First-principles data

formula & symmetry & system & theory & remark & result \\
\hline
calcium lead hafnium oxide (CaPbHf2O6) & Imm2, no. 44 & silver incorporated on the calcium sublattice (Ag_Ca), 1-in-4 replacement & DFT (PBEsol) & doubtful & net spin magnetisation per cell 0.000 μ_B; highest spin moment of any atom 0.000 μ_B \\
Ge3Si5 & P2/m & Sb substituting for Si (site 3 of 5), 1 in 20 & SevenNet-0 (machine-learned potential) & - & ΔE_sub 0.44 eV \\
TiS$_{2}$I$_{2}$ & C2/m, #12 & neutral antisite Ti on the I sublattice, supercell size: 30 atoms & rVV10 & - & net spin magnetisation per cell 5 μ_B; highest spin moment of any atom 1.071 μ_B \\
Ta2TiSiC4 & P3m1, no. 156 & tungsten incorporated on the tantalum sublattice (W_Ta) (site 1 of 2), 1-in-8 replacement & DFT (r2SCAN) & - & cell length a 3.279 Å; lattice parameter c 11.04 Å; doped-site bond distance d_avg, averaged over the 4 nearest neighbours 2.005 Å; volume change per atom -0.642 % \\
Y3AgPd2Si2Ge & Amm2, no. 38 & - & DFT (r2SCAN) & - & mean nearest-neighbour (NN) distance of palladium for a coordination number of 12 3.000 Å \\
In2GaP2As & P-3m1, no. 164 & tin incorporated on the arsenic sublattice (Sn_As), 1-in-4 replacement & DFT (PBEsol) & - & D(E) averaged from about 0.4 eV below to about 0.4 eV above EF 0.412 states/eV per atom \\
Hf2Ti2S5Se3 & Pm, no. 6 & chlorine incorporated on the selenium sublattice (Cl_Se) (site 1 of 3), 1-in-6 replacement & PET-OMat-S+D3(BJ) (machine-learned potential) & - & ΔE_sub -1.14 eV \\
InSbTe3 & Pnma & - & rVV10 & doubtful: the gap is so narrow that the bands may be inverted & electron effective mass 0.20 m₀ \\
(0 0 1)-oriented intermetallic V3W surface & Cmcm, no. 63 & 4.3-Å-thick slab & PET-OMAD-S (machine-learned potential) & - & surface formation energy 2.71 J/m^2 \\
SbAt3 & R-3, no. 148 & - & rVV10 & - & electron effective mass 0.29 m₀ \\
(11-20)-oriented intermetallic RhCo3Pt surface & R3m, no. 160 & 7.8-Å-thick slab & DFT (PBEsol) & - & net magnetization 1.22 μB per atom \\
In4Se3S & - & neutral indium vacancy (V_In) (site 3 of 8) in a sheet, 32-atom cell, chemical potentials of the pure elements & r²SCAN+rVV10 & doubtful: it includes the strain energy of another functional's geometry & energy of formation 2.83 eV \\